DFT results

## 6H-SiC [P63mc, #186]
PET-OMat-S (machine-learned potential) results
energy relative to the R3m structure: -0.21 meV/atom